Computed values

We ran LDA on r2SCAN+rVV10 geometries on a free-standing (100) film of 6 cation layers cut from polar orthorhombic (Pca21) HfO2 (polar axis c, 2×1 cell, bare) (remark: not checked against measurements) and found that its surface energy σ (mean of both faces) is 1.91 J/m^2, its excess energy over the monoclinic bulk crystal (space group P21/c) is 551.4 meV per cation, its polymorph energy of the bulk from which the slab was cut, measured from the monoclinic (P21/c) bulk is 48.6 meV per cation and its magnitude of the vacuum-level offset between the two faces is 0.00 eV.